Calculated properties

| formula | space group | system | theory | result |
|---|---|---|---|---|
| NiPtAl4 intermetallic | P4/mmm, tetragonal | - | BEEF-vdW | calculated VBM–CBM gap 0.00 eV |
| Hf2CSn MAX phase | - | +4.5% shear strain between [1-100] and [0001] | r2SCAN meta-GGA | density of states within about 0.2 eV of the Fermi energy 0.359 states/eV per atom; strain energy 11.59 meV per atom; shearing stress (τ) 4.611 GPa |
| LaPtGe2Si | I4mm | - | DFT (PBEsol) | frequency of the lowest Γ-point optical mode (negative values denote imaginary frequencies) 89.68 cm-1 |
| MoRu3Al2 intermetallic | P4/mmm, tetragonal | - | HSE06 hybrid DFT | density of states within about 0.2 eV of the Fermi energy 0.356 states/eV per atom; shear modulus (VRH average) 114.5 GPa; E_VRH 297.5 GPa; C11 345.7 GPa; C12 199.2 GPa; C13 177.7 GPa |